- a-SiO2 with 4.1 F atoms/nm², etch step (*O)2SiF2 + FNO(g) → (*O)SiF3 + *ONO (FNO breaking the Si-O back bond), cleavage of the 1.61 Å bond of the Si initially coordinated by F at 1.56 and 1.58 Å and O at 1.60 and 1.61 Å, cell area 1.45 nm²: HSE06-D3(BJ)//r2SCAN+rVV10 (remark: not checked against measurements; one patch of a glass that a learned potential made; one site of one small amorphous model; the surface is metastable, as it has a lower form) binding energy of the reactant to the surface (negative if bound) -0.25 eV, reaction energy from separated reactants to product -0.04 eV, reaction energy from separated reactants to product at the most favorable site found -0.10 eV